| Compound | Symmetry | Case | Functional | Near-Fermi-level density of states (DOS, window half-width ≈ 0.2 eV) [states/eV per atom] |
|---|---|---|---|---|
| (110) CN3Nb2Ti2 surface | #99 | 8.7 Å film | N12 | 0.452 |